Ca₄NiSn₈ (space group Pmm2), Sn-119 Mossbauer data | r²SCAN | site-averaged isomer shift δIS (CaSnO₃ or SnO₂ reference): 2.29 mm/s
Ti₆GaC₄ (space group Cmcm) | r²SCAN | volume-specific absorption cross-section σ_abs/V of a small sphere in H₂O (400–700 nm): 12 μm²/μm³ | volume-specific absorption cross-section σ_abs/V of a small sphere in H₂O (700–1350 nm): 5.4 μm²/μm³
ordered Rb₀.₅Na₁.₅AgSb (space group Pm) | r²SCAN+rVV10 | effective mass of holes in the b direction: 0.28 mₑ | mh at 12° to the (001) plane normal: 1.5 mₑ | hole eff. mass (12° from a): 2.5 mₑ
Li2CeP2 (space group P-3m1) | r²SCAN | Ce 5d orbital occupancy per atom: 2.3 | Ce 4f orbital occupancy per atom: 1.0 | occupied Ce 4f band center relative to the valence band maximum: -0.44 eV | P 3p orbital occupancy per atom: 4.1 | occupied P 3p band center relative to the valence band maximum: -1.20 eV
BaSn₅Te₇ (space group Cmcm) | r²SCAN+rVV10 | cell volume per atom: 33.2 Å3/atom
MgMn₂O₄ (space group I4₁/a) | r²SCAN+U | formation enthalpy: -2.32 eV per atom
SrP (space group P6̄2m) | r²SCAN+rVV10 | G: 29.8 GPa | Young's modulus E: 74.6 GPa | Poisson ratio (ν): 0.25 | theoretical density: 3.50 g/cc | B: 49.7 GPa | universal anisotropy index A^U: 0.06
C₂₂H₃₀N₄O₂ (space group P1̄) | r²SCAN+rVV10 | electron effective mass m*: 1.40 mₑ
Ni₂PtZn₂ (space group C2/m) | r²SCAN | interband contribution to ε2 at 0.5 eV: 65 | interband contribution to ε2 at 0.75 eV: 49 | interband contribution to ε2 at 1 eV: 40 | interband contribution to ε2 at 1.25 eV: 32 | interband contribution to ε2 at 1.5 eV: 25 | interband contribution to ε2 at 2 eV: 18
Cm₂Ta₂O₇Cl₂ (space group C2/m) | r²SCAN | cell volume per atom: 14.6 Å3/atom
CsTlTiO₃ (space group Cmcm) | r²SCAN | theoretical bandgap energy: 3.19 eV
Ca₂CuBe₂P₃ (space group P6₃/mmc) | r²SCAN | interband absorption onset energy: 1.93 eV | solar absorptance at zero transmittance: 67 % | T_lum (film thickness 10 nm): 42 % | hyperbolic bandwidth: 0.00 eV | ⟨ε2^inter⟩ (800–2500 nm): 0.08
Y₃CuIn₃Ge₂ (space group P6̄2m) | r²SCAN | cell volume per atom: 22.0 Å3/atom
NaPr₂OsO₆ (space group P2₁/c) | r²SCAN | Vzz(Na): 0.56 ×10²¹ V/m² | EFG asymmetry parameter η at the Na site: 0.75 | absolute value of the nuclear quadrupole coupling constant of sodium: 1.41 MHz | highest-frequency Na NQR line: 0.768 MHz
Ta2Pt9Cu (space group P4/mmm) | r²SCAN | CIELAB lightness: 82 | color coordinate a*: -3 | b*: 2 | chroma (C*ab): 4
NbNiSe₃ (space group P2₁/m) | r²SCAN+rVV10 | Ni 3d projected DOS at the Fermi level (states/eV per Ni atom): 0.83 | Nb 4d projected DOS at the Fermi level (states/eV per Nb atom): 0.38 | Se 4p projected DOS at the Fermi level (states/eV per Se atom): 0.29
Sc₃WFe₈ (space group R3m) | r²SCAN | W local moment: -0.88 μB
CaMgAgZn₂ (space group Imm2) | r²SCAN | avg. Bader charge (Ca): 1.40 e | avg. Bader charge (Mg): 1.44 e | avg. Bader charge (Ag): -1.32 e | avg. Bader charge (Zn): -0.76 e
C5H9Cl5MoNO2 (space group P21) | r²SCAN+rVV10 | Vzz(N): 2.18 ×10²¹ V/m² | EFG asymmetry parameter η at the N site: 0.58 | absolute value of the nuclear quadrupole coupling constant of nitrogen: 1.08 MHz | highest-frequency N NQR line: 0.962 MHz | Vzz(Mo): 17.2 ×10²¹ V/m² | EFG asymmetry parameter η at the Mo site: 0.12
SrLaAgSe3 (space group P21/m) | r²SCAN+rVV10 | G: 18.1 GPa | Young's modulus E: 46.4 GPa | Poisson ratio (ν): 0.28 | theoretical density: 5.74 g/cc | B: 27.7 GPa | universal anisotropy index A^U: 2.9
NbAgAu2 (space group P4/mmm) | r²SCAN | hyperbolic bandwidth: 0.00 eV | ⟨ε2^inter⟩ (800–2500 nm): 35
Heusler Ru2TiSn (space group Fm-3m) | r²SCAN | avg. Bader charge (Ru): -0.96 e | avg. Bader charge (Ti): 1.48 e | avg. Bader charge (Sn): 0.45 e
BaSnTe2 (space group P21/c) | HSE | theoretical smallest direct gap: 1.98 eV | theoretical band gap in the presence of spin-orbit coupling: 1.80 eV | theoretical smallest same-k valence-to-conduction gap with SOC: 1.89 eV
AcRhRuO6 (space group P312) | HSE | theoretical bandgap energy: 1.33 eV